Computed values

## C1 Hf3 Sn1 (Cmcm, orthorhombic)
r2SCAN results
resistivity–MFP product: 17.1 10⁻¹⁶ Ω m²
ρ × λ (best axis): 10.1 10⁻¹⁶ Ω m²
(ρλ)_max (worst axis): 34.3 10⁻¹⁶ Ω m²
current spin polarization (I_maj − I_min)/(I_maj + I_min): 0.00 %